Simulation summary

Formula & Case & Method & Remark & Lower limit of log10 of the uptake rate on oxidised Mo over that on HfO2 (550 °C) & Upper limit of log10 of the uptake rate on oxidised Mo over that on HfO2 (550 °C) \\
\hline
native molybdenum oxide, modeled as amorphous MoO3 with 4.1 OH groups per nm², compared with amorphous HfO2 with 6.7 OH groups per nm² & initial uptake of MoO2Cl2 after the inhibitor 3-hexyne (100 Pa; a full layer wherever it stays), P_prec = 10 Pa & transition-state theory on r²SCAN+rVV10 (no better than guessing on published processes) & this method missed its lab check on sticking probabilities; first steps on ideal surfaces, not a film's selectivity; one patch of a glass that a learned potential made; the limits are for a further step that takes 1 s or no time; this approach missed its lab check on selectivity; uptake on oxidised Mo is rough & -5.1 & -2.1 \\